| formula | symmetry | case | functional | result |
|---|---|---|---|---|
| monoclinic Ac₄Cu₃AgO₄SeS₃ | Cm | - | DFT (PBEsol) | formation energy -2.06 eV atom⁻¹ |
| trigonal InGaAlAs₃(112̄0) surface | P3m1 | 10.3-Å-thick slab | SCAN | conduction band minimum below the vacuum level 4.13 eV |
| PdNb2Se6 | C2/m | neutral Nb interstitial, 27-atom cell | r2SCAN meta-GGA | DOS near EF (about ±0.4 eV) 0.305 states/eV per atom |
| hexagonal YbHg₃ | P6₃/mmc | - | mBEEF | DOS near EF (about ±0.2 eV) 0.398 states/eV per atom |